low-density non-crystalline InGaZnO₄ (mass density 4.75 g/cm³), In atom (neighbours O at 2.02, 2.09, 2.10 and 2.16 Å; nearest metal In at 3.23 Å; 2.33 Å from the defect) at an O vacancy (charge +1; the missing O was bonded to 3 In and 1 Ga; nearest metals In at 2.0 Å, In at 2.3 Å, In at 2.5 Å, Ga at 2.7 Å and Zn at 3.5 Å) by LAK on r²SCAN geometries (remark: not checked against measurements; a learned potential made the glass; the isotropic part lacks core polarization; this form is never the stable one in HSE06) → isotropic hyperfine constant A_iso of ¹¹⁵In 442 MHz, ¹¹⁵In A-tensor principal value (smallest by absolute value) 418 MHz, principal ¹¹⁵In hyperfine coupling constant of intermediate magnitude 422 MHz, ¹¹⁵In A-tensor principal value (largest by absolute value) 486 MHz